Computed values

1. RuB2 (Pmmn): SCAN D(E) averaged from about 0.4 eV below to about 0.4 eV above EF 0.232 states/eV per atom